α-cristobalite SiO2(101) slab with single (Q3) silanols at a coverage of 4.9 nm⁻², Mo atom (in Cl3HMo; bonded to H and 3 Cl, and to O of the surface) of the adsorbed product of the step O-MoCl4* + AlHMe2 → O-MoHCl3* + AlMe2Cl (earlier: MoCl5 binds at O-H and loses Cl as HCl), coverage 0.61 × 10¹⁴ cm⁻²
functional: r2SCAN ΔSCF on r2SCAN+rVV10 geometries
remark: not checked against measurements; the product may have lower forms; less sure, as electrons probably drifted into a level that the hole pulls down; about the mean of a spin-split line; functionals disagree widely; less sure for a transition metal in a compound
core-level Mo 3d5/2 binding-energy shift (relative to Mo bonded to 6 C in gaseous hexacarbonylmolybdenum): 3.12 eV
final-state (screening) part of the Mo 3d5/2 shift (relative to Mo bonded to 6 C in gaseous hexacarbonylmolybdenum): -0.37 eV